Calculated properties

## Ba5In4Te4S7 [Imm2]
r2SCAN+rVV10 results
mean Bader basin volume (Ba): 27.6 Å³
mean Bader basin volume (In): 20.9 Å³
mean Bader basin volume (Te): 44.6 Å³
mean Bader basin volume (S): 32.9 Å³

## Y3IrSn3 [C2/m]
DFT-r2SCAN results
mean Bader basin volume (Y): 17.3 Å³
mean Bader basin volume (Ir): 28.6 Å³
mean Bader basin volume (Sn): 31.6 Å³

## CaZrBi [P4/nmm]
r2SCAN+rVV10 results
mean Bader basin volume (Ca): 15.2 Å³
mean Bader basin volume (Zr): 22.6 Å³
mean Bader basin volume (Bi): 44.7 Å³

## Fr5CuBi2 [R-3m]
r2SCAN+rVV10 results
mean Bader basin volume (Fr): 45.9 Å³
mean Bader basin volume (Cu): 27.2 Å³
mean Bader basin volume (Bi): 61.2 Å³

## Rb2SmYSe4 [P2/m]
r2SCAN+rVV10 results
mean Bader basin volume (Rb): 28.2 Å³
mean Bader basin volume (Sm): 18.7 Å³
mean Bader basin volume (Y): 15.5 Å³
mean Bader basin volume (Se): 38.8 Å³

## TaNbGaC [P-6m2]
DFT-r2SCAN results
mean Bader basin volume (Ta): 13.7 Å³
mean Bader basin volume (Nb): 13.7 Å³
mean Bader basin volume (Ga): 18.8 Å³
mean Bader basin volume (C): 11.0 Å³

## Ce4N2Te2Se [C2/m]
r2SCAN+rVV10 results
mean Bader basin volume (Ce): 21.2 Å³
mean Bader basin volume (N): 15.6 Å³
mean Bader basin volume (Te): 42.4 Å³
mean Bader basin volume (Se): 30.2 Å³

## Y2AgAuS4 [P-6m2]
r2SCAN+rVV10 results
mean Bader basin volume (Ag): 30.6 Å³
mean Bader basin volume (Y): 14.4 Å³
mean Bader basin volume (Au): 32.7 Å³
mean Bader basin volume (S): 29.7 Å³

## Hf6AgAs2 [P-62m]
DFT-r2SCAN results
mean Bader basin volume (Hf): 17.5 Å³
mean Bader basin volume (Ag): 23.0 Å³
mean Bader basin volume (As): 24.5 Å³

## Cu5CdBr12 [C2/m]
r2SCAN+U+rVV10 results
mean Bader basin volume (Cu): 12.2 Å³
mean Bader basin volume (Cd): 16.7 Å³
mean Bader basin volume (Br): 31.8 Å³

## Y2IrO6 [P21/c]
DFT-r2SCAN results
mean Bader basin volume (Y): 12.4 Å³
mean Bader basin volume (Ir): 10.2 Å³
mean Bader basin volume (O): 13.7 Å³

## SrFe2(PO4)2·2H2O [C2/m]
r2SCAN+U results
mean Bader basin volume (Sr): 17.4 Å³
mean Bader basin volume (Fe): 9.4 Å³
mean Bader basin volume (H): 1.5 Å³
mean Bader basin volume (P): 2.8 Å³
mean Bader basin volume (O): 14.2 Å³

## HfTi2Ni2Pd2As4 [Pm]
DFT-r2SCAN results
mean Bader basin volume (Hf): 13.4 Å³
mean Bader basin volume (Ti): 10.3 Å³
mean Bader basin volume (Ni): 12.9 Å³
mean Bader basin volume (Pd): 17.5 Å³
mean Bader basin volume (As): 20.0 Å³

## ThMgZn4 [P6/mmm]
DFT-r2SCAN results
mean Bader basin volume (Th): 25.3 Å³
mean Bader basin volume (Mg): 6.2 Å³
mean Bader basin volume (Zn): 20.6 Å³

## YSbTe [Pnma]
r2SCAN+rVV10 results
mean Bader basin volume (Y): 16.3 Å³
mean Bader basin volume (Sb): 30.6 Å³
mean Bader basin volume (Te): 37.4 Å³

## Pb2AcPaSe6 [R3]
r2SCAN+rVV10 results
mean Bader basin volume (Pb): 26.9 Å³
mean Bader basin volume (Ac): 26.5 Å³
mean Bader basin volume (Pa): 20.4 Å³
mean Bader basin volume (Se): 37.4 Å³

## Ta9Nb2 [C2/m]
DFT-r2SCAN results
mean Bader basin volume (Ta): 18.3 Å³
mean Bader basin volume (Nb): 16.8 Å³

## Ca3CuZn2 [Pnma]
DFT-r2SCAN results
mean Bader basin volume (Ca): 17.0 Å³
mean Bader basin volume (Cu): 26.8 Å³
mean Bader basin volume (Zn): 38.3 Å³

## Sr2P6O17 [P21]
DFT-r2SCAN results
mean Bader basin volume (Sr): 17.3 Å³
mean Bader basin volume (P): 2.9 Å³
mean Bader basin volume (O): 16.4 Å³

## AuSbAs2 [C2/m]
DFT-r2SCAN results
mean Bader basin volume (Au): 23.1 Å³
mean Bader basin volume (Sb): 23.6 Å³
mean Bader basin volume (As): 21.7 Å³

## TiCrAs [P-62m]
DFT-r2SCAN results
mean Bader basin volume (Ti): 11.1 Å³
mean Bader basin volume (Cr): 12.6 Å³
mean Bader basin volume (As): 21.1 Å³

## La2Pt3CuP4 [P-4m2]
DFT-r2SCAN results
mean Bader basin volume (La): 20.0 Å³
mean Bader basin volume (Pt): 19.8 Å³
mean Bader basin volume (Cu): 12.9 Å³
mean Bader basin volume (P): 16.3 Å³

## Au2Sb [Cmcm]
DFT-r2SCAN results
mean Bader basin volume (Au): 20.7 Å³
mean Bader basin volume (Sb): 21.0 Å³

## La2Pd3Sn5 [Ibam]
DFT-r2SCAN results
mean Bader basin volume (La): 24.0 Å³
mean Bader basin volume (Pd): 22.3 Å³
mean Bader basin volume (Sn): 24.2 Å³